## PbInFeF<sub>6</sub> (P3m1)
DFT (r2SCAN) results
formation energy: -2.39 eV/atom